Computed values

With r²SCAN, we obtain for a slab model of the (10-10) surface of CrPPd (with a thickness of about 11 Å) a DOS near EF (about ±0.2 eV) of 0.377 states/eV per atom, a spin polarization near the Fermi level of 24.49 % and a maximum atom-resolved spin moment of 3.473 μ_B.
With HSEsol, we obtain for the (110) surface of Mg2ScZn (P4mm, No. 99) (4.4-Å-thick slab) a DOS near EF (about ±0.2 eV) of 0.568 states/eV per atom.
With GGA-PBEsol, we obtain for the (100) surface of Fe7Si (I4/mmm, No. 139) (7.9-Å-thick slab) a DOS near EF (about ±0.2 eV) of 1.007 states/eV per atom, a spin polarization near the Fermi level of -6.84 % and a maximum atom-resolved spin moment of 2.527 μ_B.
Calculations on the (11-20) surface of scandium antimonide (ScSb) (P63/mmc, No. 194) (6.1-Å-thick slab) with WC (remark: doubtful) yield a DOS near EF (about ±0.2 eV) of 0.487 states/eV per atom.
Calculations on the (010) surface of Ag5SeTe2 (C2/c, No. 15) (13.4-Å-thick slab) with HSE03 yield a DOS near EF (about ±0.2 eV) of 0.392 states/eV per atom.
With r2SCAN+SOC, we obtain for the (10-10) surface of CaCu2Ge (P63/mmc, No. 194) (3.6-Å-thick slab) (remark: doubtful) a DOS near EF (about ±0.2 eV) of 0.336 states/eV per atom.
Calculations on VRh3 (Pm-3m) with r²SCAN yield a DOS near EF (about ±0.2 eV) of 0.553 states/eV per atom and an average electron speed at the Fermi level of 5.120 10⁵ m/s.
Calculations on a slab model of the (110) surface of AgGaPd2 (thickness ~8 Å, Cd replacing the outermost Ag atoms) with r²SCAN yield a DOS near EF (about ±0.2 eV) of 0.338 states/eV per atom.
With HSE, we obtain for the (110) surface of TaPtZn2 (P4mm) (6.0 Å film) a DOS near EF (about ±0.2 eV) of 0.384 states/eV per atom.
Calculations on the (10-10) surface of Cu5In (P-62m, No. 189) (15.9-Å-thick slab) with SG4 yield a DOS near EF (about ±0.2 eV) of 0.339 states/eV per atom.
With GGA-PBEsol, we obtain for the (100) surface of CoIn2 (Fddd) (3.9 Å film) a DOS near EF (about ±0.2 eV) of 0.982 states/eV per atom and a maximum atom-resolved spin moment of 1.250 μ_B.
Calculations on the (110) surface of AlFe5Si4 (P4/mmm, No. 123) (7.8-Å-thick slab) with GGA-PBEsol yield a DOS near EF (about ±0.2 eV) of 0.958 states/eV per atom.
Calculations on the (100) surface of LaIr2In2 (I4/mmm) (4.3 Å film) with HSEsol+SOC yield a DOS near EF (about ±0.2 eV) of 0.438 states/eV per atom.
Calculations on the (110) surface of Au2Mg3Zn (P4/mmm, No. 123) (11.7-Å-thick slab) with DFT-LDA yield a DOS near EF (about ±0.2 eV) of 0.333 states/eV per atom.
With r²SCAN, we obtain for the (11-20) surface of NiSiTa (R-3m, No. 166) (7.7-Å-thick slab) a DOS near EF (about ±0.2 eV) of 0.718 states/eV per atom.
With r²SCAN, we obtain for the (10-10) surface of As2Hf6V (P-62m, No. 189) (12.7-Å-thick slab) a DOS near EF (about ±0.2 eV) of 0.825 states/eV per atom.